Relaxed structures from a DFT study of a free-standing (100) film of 8 cation layers cut from tetragonal (P42/nmc) Hf0.5Zr0.5O2; indexed on a 3.6 × 3.6 × 5.2 Å cell, Hf and Zr in alternate planes, with 1 H2O taken up on each face per 37 Å² cell

They can include metastable forms, forms that only their symmetry keeps from distorting, and reference structures, such as a clean host or a free molecule. Many lattices were held, and may come from another functional. Learned potentials proposed many of the starting structures, and made any amorphous part.

A film (4 H, 8 Hf, 34 O and 8 Zr atoms), relaxed in r2SCAN+rVV10:
54
Lattice="5.1805 0 0 0 7.1601 0 0 0 31" pbc="T T F"
H 3.403 0.226 6.98
O 2.914 6.763 7.524
H 3.944 5.382 8.316
O 0.983 1.861 9.087
O 3.98 4.772 9.078
O 3.476 1.86 9.222
Hf 2.17 0.209 9.297
O 1.352 5.431 9.392
Zr 2.215 3.55 9.511
Hf 4.791 1.799 10.744
O 3.481 7.011 10.837
Zr 5.023 5.4 10.937
O 0.845 0.146 11.054
O 0.813 3.483 11.07
O 3.429 3.576 11.129
O 4.135 1.638 12.717
O 1.404 5.369 12.695
Zr 2.513 0.009 12.843
O 4.007 5.414 12.822
Hf 2.465 3.634 12.948
O 1.594 1.821 13.021
Zr 5.165 1.773 14.503
Hf 5.108 5.382 14.547
O 1.014 7.099 14.542
O 3.609 0.016 14.628
O 3.623 3.549 14.589
O 1.011 3.648 14.636
O 1.578 1.72 16.357
O 4.147 1.819 16.404
O 4.162 5.352 16.366
Hf 2.662 7.147 16.447
Zr 2.605 3.595 16.49
O 1.576 5.43 16.451
Hf 0.124 1.735 18.045
O 0.997 3.547 17.973
Zr 0.077 5.36 18.15
O 3.763 7.115 18.172
O 1.185 0 18.298
O 3.636 3.73 18.277
O 4.343 1.793 19.865
O 1.779 1.886 19.924
O 1.746 5.224 19.94
Zr 2.748 7.128 20.057
Hf 2.981 3.571 20.25
O 4.29 5.517 20.157
Zr 0.377 1.819 21.481
O 1.24 7.099 21.602
Hf 0.421 5.161 21.698
O 4.296 3.509 21.772
O 3.793 0.595 21.915
O 1.608 3.509 21.905
H 3.827 7.148 22.679
O 4.863 5.765 23.473
H 4.378 5.141 24.02
